Calculated properties

r2SCAN gives KNdPdO3 in C2/m, #12 a ΔH_f of -2.15 eV per atom.
r2SCAN+rVV10 gives Ag2InTe3 in Cc, #9 a ΔH_f of -0.18 eV per atom.
r2SCAN gives CdIn4Sb4Se in R3m, #160 a ΔH_f of -0.33 eV per atom.
r2SCAN+rVV10 gives K5AgO2Se in P4/mmm, #123 a ΔH_f of -1.17 eV per atom.
r2SCAN gives SmCoSi2 in Cmcm, #63 a ΔH_f of -0.74 eV per atom.
r2SCAN+rVV10 gives TeSe4 in Cc a ΔH_f of 0.11 eV per atom.
r2SCAN+rVV10 predicts that Pd2TiIn in Fm-3m has a ΔH_f of -0.63 eV per atom.
r2SCAN gives BiZn24V15O64 in Cm a ΔH_f of -2.08 eV per atom.
r2SCAN predicts that SrCu5Al7 in Imm2, #44 has a ΔH_f of -0.27 eV per atom.
r2SCAN gives Zr2Ti2N3 in C2/m, #12 a ΔH_f of -1.76 eV per atom.
r2SCAN gives Sc32Mg16BO16 in R3m, #160 (spin polarization neglected) a ΔH_f of -1.56 eV per atom.
r2SCAN predicts that Pt3Tl2 in P63/mmc, #194 has a ΔH_f of -0.16 eV per atom.
r2SCAN gives Ca2Ga2GeO7 in Cmm2, #35 a ΔH_f of -2.46 eV per atom.
r2SCAN predicts that Sc5BSe4 in I4/m, #87 has a ΔH_f of -1.63 eV per atom.
r2SCAN predicts that BaLaTe4 in C2/m, #12 has a ΔH_f of -1.50 eV per atom.
r2SCAN+rVV10 predicts that calcium bismuth tantalate in Cmc21, #36 has a ΔH_f of -2.66 eV per atom.